Formula  Space group  Method  Mean LO phonon frequency ω_LO [meV]
BaCaSi  Pnma  r2SCAN  25
CsP4N7  Pnma  r2SCAN  99
MgTe  No. 166  r2SCAN+rVV10 and r2SCAN  36
Hf₄Ca₄O₁₁  No. 6  r2SCAN  65
Ba₃Si₂P₄  No. 15  r2SCAN+rVV10 and r2SCAN  23
YPS₄  No. 2  r2SCAN+rVV10 and r2SCAN  33
ZrCu₂Se₂S  No. 12  r2SCAN  26
CaY2O4  Fd-3m  r2SCAN  70
Al₂SrAs₂  No. 166  r2SCAN+rVV10 and r2SCAN  30
BiKO₂  No. 15  r2SCAN  48
wurtzite BeSe  -  r2SCAN  71
GaAsO₄  No. 20  r2SCAN  64
Ag₃AsO₄  No. 15  r2SCAN  29
SnTl₂As₂S₆  No. 147  r2SCAN+rVV10 and r2SCAN  20
Tl2TiO3  Pnma  r2SCAN  46
ordered Mg₀.₂₅Zn₀.₇₅O  No. 31  r2SCAN  73
CuYCaS₃  No. 63  r2SCAN  36
Hg₂SO₄  No. 13  r2SCAN+rVV10 and r2SCAN  31
Hf2Ni2AlSb  I-42d  r2SCAN  32
MgCa₂SbAs  No. 36  r2SCAN+rVV10 and r2SCAN  28
TmPb₂SbO₆  No. 148  r2SCAN  46
LaCN₂F  No. 11  r2SCAN  50
AgLa₃GeS₇  No. 173  r2SCAN  32
YRbS₂  No. 166  r2SCAN+rVV10 and r2SCAN  37
Mo2Se3S  P-6m2  r2SCAN+rVV10 and r2SCAN  37
Au₂Sr₅O₈  No. 139  r2SCAN  44
Sn2Se3S  P-1  r2SCAN+rVV10 and r2SCAN  28
CaLiN  No. 62  r2SCAN  65
Sn₂PtRuTa₂  No. 122  r2SCAN  29
MoW₂Te₆  No. 187  r2SCAN+rVV10 and r2SCAN  28
Al₃SrLiN₄  No. 2  r2SCAN  63
SiSe₂  No. 14  r2SCAN+rVV10 and r2SCAN  46